First-principles data

BeSiSb2 [I-42d], interstitial H / the study of a defect (r2SCAN+rVV10, against HSE06's band edges) / ΔEf of the defect at midgap under optimal growth conditions for its formation 1.86 eV
AsGa₃₆N₃₅ [P3m1, no. 156], hydrogen at an interstitial site (Hᵢ) / the study of a defect (r2SCAN, against HSE06's band edges) / ΔEf of the defect at midgap under optimal growth conditions for its formation 1.80 eV
Cs₂IN₃ [P4/mbm, no. 127], carbon-for-nitrogen substitution (C_N) / the study of a defect (r2SCAN+rVV10, against HSE06's band edges) / ΔEf of the defect at midgap under optimal growth conditions for its formation 1.61 eV
CuRbS₃Si [C2/c, no. 15], phosphorus-for-sulfur substitution (P_S) / the study of a defect (r2SCAN+rVV10, against HSE06's band edges) / ΔEf of the defect at midgap under optimal growth conditions for its formation 1.09 eV
In4SnSe4 [I-4], interstitial H / the study of a defect (r2SCAN+rVV10, against HSE06's band edges) / ΔEf of the defect at midgap under optimal growth conditions for its formation 1.23 eV
Zn2TeS [I-42d], P on S's site / the study of a defect (r2SCAN, against HSE06's band edges) / ΔEf of the defect at midgap under optimal growth conditions for its formation 0.07 eV
Bi3VO7 [P-1], interstitial H / the study of a defect (r2SCAN, against HSE06's band edges) / ΔEf of the defect at midgap under optimal growth conditions for its formation 0.19 eV
AgHg₂InTe₄ [I4̄2m, no. 121], hydrogen at an interstitial site (Hᵢ) / the study of a defect (r2SCAN, against HSE06's band edges) / ΔEf of the defect at midgap under optimal growth conditions for its formation 1.23 eV
NaNdS₂ [R3̄m, no. 166], phosphorus-for-sulfur substitution (P_S) / the study of a defect (r2SCAN+rVV10, against HSE06's band edges, with one trapped carrier's self-interaction removed) / ΔEf of the defect at midgap under optimal growth conditions for its formation 1.35 eV
CdMgS₄Zn₂ [P4̄m2, no. 115], phosphorus-for-sulfur substitution (P_S) / the study of a defect (r2SCAN, against HSE06's band edges, with one trapped carrier's self-interaction removed) / ΔEf of the defect at midgap under optimal growth conditions for its formation 0.97 eV
Si2O(BO3)2 [P321], interstitial F / the study of a defect (r2SCAN, against HSE06's band edges, with one trapped carrier's self-interaction removed) / ΔEf of the defect at midgap under optimal growth conditions for its formation 0.67 eV / E_f(F_i) at EF = E_VBM + Eg/2 with μ_F at its elemental value -1.88 eV
AlCaO₆SmTi [Pc, no. 7], copper at an interstitial site (Cuᵢ) / the study of a defect (r2SCAN, against HSE06's band edges) / ΔEf of the defect at midgap under optimal growth conditions for its formation 4.03 eV / E_f(Cu_i) at EF = E_VBM + Eg/2 with μ_Cu at its elemental value 4.03 eV
La₄O₄Se₂TeZn [I4̄m2, no. 119], arsenic-for-selenium substitution (As_Se) / the study of a defect (r2SCAN, against HSE06's band edges, with one trapped carrier's self-interaction removed) / ΔEf of the defect at midgap under optimal growth conditions for its formation 0.24 eV
CuGa₈Li₇Te₁₆ [P4̄, no. 81], hydrogen at an interstitial site (Hᵢ) / the study of a defect (r2SCAN, against HSE06's band edges) / ΔEf of the defect at midgap under optimal growth conditions for its formation 1.85 eV
CsO₆SV [Pbcm, no. 57], nitrogen-for-oxygen substitution (N_O) / the study of a defect (r2SCAN, against HSE06's band edges) / ΔEf of the defect at midgap under optimal growth conditions for its formation 3.58 eV
OS₃Si [P3₁, no. 144], nitrogen-for-oxygen substitution (N_O) / the study of a defect (r2SCAN+rVV10, against HSE06's band edges) / ΔEf of the defect at midgap under optimal growth conditions for its formation 1.82 eV
Ca₄S₃Se₂Sn [Cmcm, no. 63], hydrogen at an interstitial site (Hᵢ) / the study of a defect (r2SCAN+rVV10, against HSE06's band edges) / ΔEf of the defect at midgap under optimal growth conditions for its formation 0.80 eV
Zn(N3)2 [P21/c], C on N's site / the study of a defect (r2SCAN+rVV10, against HSE06's band edges) / ΔEf of the defect at midgap under optimal growth conditions for its formation 0.16 eV
Bi₂GeO₈Te [C2, no. 5], chlorine at an interstitial site (Clᵢ) / the study of a defect (r2SCAN, against HSE06's band edges) / ΔEf of the defect at midgap under optimal growth conditions for its formation 3.12 eV / E_f(Cl_i) at EF = E_VBM + Eg/2 with μ_Cl at its elemental value 1.92 eV
CaGeHf₂O₇ [Cmcm, no. 63], native oxygen interstitial (Oᵢ) / the study of a defect (r2SCAN, against HSE06's band edges) / ΔEf of the defect at midgap under optimal growth conditions for its formation 2.71 eV / interstitial E_f at EF = Eg/2 (elemental chemical potential) 1.61 eV
Cd₃Cs₂S₃Te [Pna2₁, no. 33], sodium-for-cadmium substitution (Na_Cd) / the study of a defect (r2SCAN+rVV10, against HSE06's band edges, with one trapped carrier's self-interaction removed) / ΔEf of the defect at midgap under optimal growth conditions for its formation 0.09 eV
Cd₃Ge₃O₁₂Sc₂ garnet, oxygen monovacancy (V_O) / the study of a defect (r2SCAN, against HSE06's band edges) / ΔEf of the defect at midgap under optimal growth conditions for its formation 0.03 eV
BiTaO4 [Pnna], Zn on Bi's site / the study of a defect (r2SCAN, against HSE06's band edges) / ΔEf of the defect at midgap under optimal growth conditions for its formation 1.05 eV
CdSnTe₂ [R3m, no. 160], hydrogen at an interstitial site (Hᵢ) / the study of a defect (r2SCAN+rVV10, against HSE06's band edges) / ΔEf of the defect at midgap under optimal growth conditions for its formation 1.56 eV
Br₄Cd₃I₄Sn₂Te [P3̄m1, no. 164], hydrogen at an interstitial site (Hᵢ) / the study of a defect (r2SCAN+rVV10, against HSE06's band edges) / ΔEf of the defect at midgap under optimal growth conditions for its formation 1.34 eV
Br₂Ge₃I₄ [Fdd2, no. 43], tellurium-for-iodine substitution (Te_I) / the study of a defect (r2SCAN+rVV10, against HSE06's band edges, with one trapped carrier's self-interaction removed) / ΔEf of the defect at midgap under optimal growth conditions for its formation -0.24 eV
Ir₂MgS₄ [Fd3̄m, no. 227], hydrogen at an interstitial site (Hᵢ) / the study of a defect (r2SCAN, against HSE06's band edges) / ΔEf of the defect at midgap under optimal growth conditions for its formation 2.05 eV / defect formation energy of interstitial hydrogen in the +1 charge state for EF at the top of the valence band 1.09 eV
RbTm5S8 [C2/m], P on S's site / the study of a defect (r2SCAN+rVV10, against HSE06's band edges, with one trapped carrier's self-interaction removed) / ΔEf of the defect at midgap under optimal growth conditions for its formation 1.35 eV
Ca₃OSi [R3̄m, no. 166], hydrogen at an interstitial site (Hᵢ) / the study of a defect (r2SCAN, against HSE06's band edges) / ΔEf of the defect at midgap under optimal growth conditions for its formation 0.99 eV
GaLiS₂ [I4̄2d, no. 122], zinc-for-gallium substitution (Zn_Ga) / the study of a defect (r2SCAN+rVV10, against HSE06's band edges, with one trapped carrier's self-interaction removed) / ΔEf of the defect at midgap under optimal growth conditions for its formation -0.10 eV
ZnP2 [P41212], Si on P's site / the study of a defect (r2SCAN, against HSE06's band edges) / ΔEf of the defect at midgap under optimal growth conditions for its formation 1.39 eV
Li2InGaTe2Se2 [C2], Sb on Te's site / the study of a defect (r2SCAN+rVV10, against HSE06's band edges) / ΔEf of the defect at midgap under optimal growth conditions for its formation 1.17 eV